Computed values

| formula | system | functional | remark | result |
|---|---|---|---|---|
| otherwise H-covered Si(110) | reaction Si2H5* + H* → SiH2* + SiH4(g) (elimination from an adsorbed fragment; the group's SiH3 leaves with the other site's H, and its Si atom bonds to that site) at two bonded surface atoms (Ge-Si2H5 and Ge-H), 1.25 nm² cell | r²SCAN+rVV10 | - | TS bond length of the new Si-H bond 1.52 Å; TS bond length of the new Si-Ge bond 3.28 Å; Si-Si distance at the transition state (a bond that the reaction breaks) 3.54 Å; TS bond length of the scissile Ge-H bond 2.09 Å |
| Si(111), with one H on each top Si atom | etch step (*Si)SiH2Cl → *SiH + SiHCl(g) (SiHCl leaving), 1.15 nm² cell | r²SCAN+rVV10 | the saddle covers only part of the step | Si-H separation at the saddle point (bond formed in the reaction) 1.72 Å; Si-H separation at the saddle point (bond broken in the reaction) 1.68 Å; Si···Si separation in the transition state, a bond that is broken 2.39 Å; minimum possible magnitude of the TS imaginary frequency 182 cm-1 |